First-principles data

Q: What does PBEsol ΔSCF on r2SCAN+rVV10 geometries give for a surface Ge atom (bonded to 3 Ge, and to Al of the adsorbate; 0.2 Å below the adsorbate-free surface's top heavy atom; one of 2 alike) beside reacted AlMe2Cl (split into CH3AlCl (on Ge) and CH3 (on Ge)) on pristine p(2×2)-reconstructed Ge(100) with buckled dimers (θ = 0.78 nm⁻²) (remark: its lab check passed, but had no case like this; a 3p hole stands in for the 3d one; other products may be lower)?
A: The core-level Ge 3d5/2 binding energy (from the vacuum level of the adsorbate-free surface, calibrated to one measured line) is 33.33 eV and the core-level Ge 3d5/2 binding-energy shift (relative to the substrate's own line) is -0.49 eV.

Q: What does PBEsol ΔSCF on r2SCAN+rVV10 geometries give for a surface Ge atom (bonded to H and 3 Si; 0.4 Å below the adsorbate-free surface's top heavy atom) beside reacted HCl (split into Cl (on Si) and H (on Ge)) on pristine Si₀.₅Ge₀.₅(100) with buckled dimers in a p(2×2) arrangement (θ = 0.82 nm⁻²) (remark: one random arrangement of the alloy; a 3p hole stands in for the 3d one; other products may be lower)?
A: The core-level Ge 3d5/2 binding energy (from the vacuum level of the adsorbate-free surface, calibrated to one measured line) is 34.16 eV and the core-level Ge 3d5/2 binding-energy shift (relative to the substrate's own line) is 0.23 eV.